First-principles data

compound & system & method & work function [eV] & experiment \\
\hline
(100)-oriented MnP-type nickel monosilicide surface & 5.1 Å thick & DFT-PBE & 4.88 & NiSi (Pnma): work function = 4.82 eV \\